DFT results

With LAK, we obtain for an isolated sheet of ordered MoS<sub>0.5</sub>Se<sub>1.5</sub> (P2/m, no. 10) (2 layers) an ionization potential of 5.59 eV. With PBEsol, we obtain for the (11-20) facet of ordered Cd<sub>0.5</sub>Zn<sub>0.5</sub>S (R3m, no. 160) (9.9 Å film) an ionization potential of 5.96 eV. With PW91, we obtain for the (10-10) surface of wurtzite CdTe (P63mc) (12.1 Å film) an ionization potential of 5.36 eV. In experiments on CdTe (F-43m), the ionisation energy is 5.7 eV. Calculations on the (0 1 0) facet of HfO<sub>2</sub> (P2<sub>1</sub>2<sub>1</sub>2, no. 18) (10.3 Å film) with PBEsol yield an ionization potential of 4.23 eV. With vdW-DF, we obtain for the (0 1 0) facet of InGa<sub>2</sub>P<sub>2</sub>As (Cm, no. 8) (4.0 Å film) an ionization potential of 5.41 eV. With PBE+SOC, we obtain for an isolated sheet of BiSc<sub>3</sub>Se<sub>2</sub>Te<sub>4</sub> (remark: doubtful) an ionization potential of 5.53 eV. Calculations on the (11-20) facet of ordered AlP<sub>0.5</sub>Sb<sub>0.5</sub> (R3m, no. 160) (4.1 Å film) with LAK yield an ionization potential of 5.73 eV. With SCAN, we obtain for the (11-20) surface of Ga2AlPAs2 (P3m1) (7.9 Å film) an ionization potential of 5.46 eV. Calculations on the (11-20) facet of CaBe<sub>2</sub>CS (P3m1, no. 156) (5.1 Å film) with PBE yield an ionization potential of 3.33 eV. Calculations on the (10-10) facet of ordered Ge<sub>0.75</sub>Sn<sub>0.25</sub> (P-3m1, no. 164) (14.4 Å film, hydrogen-capped) with r2SCAN yield an ionization potential of 4.36 eV. Calculations on the (110) surface of stishovite (SiO2) (P42/mnm) (11.9 Å film) with PBEsol yield an ionization potential of 8.00 eV. As measured, SiO2 (amorphous) has an ionisation energy of 9.4 eV. Calculations on an isolated sheet of InS (P6<sub>3</sub>/mmc, no. 194) (1 layer) with r²SCAN+D4 yield an ionization potential of 6.69 eV.